First-principles data

Formula; Symmetry; Case; Theory; Remark; Result
tetragonal Nb₄P₅Si₃; No. 111; -; r²SCAN; -; V/N 15.1 Å³ per atom
triclinic GeO₆Ta₂; No. 2; -; HSE06; -; calculated band gap 3.35 eV
monoclinic Cu₃Pt₂Sb₂Sc₅Sn₃; No. 5; -; r²SCAN; -; V/N 20.5 Å³ per atom
SrCa3Se4; R-3m; -; HSE06; -; "calculated direct band gap 3.75 eV; calculated band gap with SOC 2.79 eV"
tetragonal Ca₂CsLiO₁₀Re₂; No. 129; -; r²SCAN; -; magnetic moment 0.00 Bohr magnetons per atom
monoclinic Ag₃K₃Na₂O₁₂Sn₄; No. 12; -; r²SCAN; -; bulk modulus 96 GPa
orthorhombic BrSSc; No. 59; -; DD-RSH-CAM with spin-orbit coupling; -; calculated difference between the lowest direct and fundamental band gaps (E_dir − Eg) in DD-RSH-CAM 0.02 eV
MgBeSi2P4; I-4; (103) surface; r²SCAN; may be polar; surface energy 1.05 J/m^2